monoclinic gallium sesquioxide, Na at the Ga position (Na_{Ga}), octahedral Ga site, neutral charge state
functional: DFT-r2SCAN
Na displacement from the ideal lattice site: 0.20 Å